[r2SCAN] NaRhSi2O6 (C2/c, monoclinic): formation energy per atom = -2.3 eV/atom
[r2SCAN] HfNi4Cu (R3m, rhombohedral): formation energy per atom = -0.3 eV/atom
[r²SCAN+U] Mn3In3TiSbO12 (P2_13, cubic): formation energy per atom = -2.1 eV/atom
[HSE06] Ca3Sc4O9 (C2/m, monoclinic): formation energy per atom = -3.4 eV/atom
[r²SCAN+rVV10] Ba2PdO2Cl2 (I4/mmm, tetragonal): formation energy per atom = -2.3 eV/atom
[r2SCAN] Hf11Au6N6 (Pmmn): formation energy per atom = -1.3 eV/atom
[r2SCAN] Ca3ZnO4 (I-43m): formation energy per atom = -2.8 eV/atom
[r²SCAN+rVV10] LaDyO2Cl2 (Pmma, orthorhombic): formation energy per atom = -3.6 eV/atom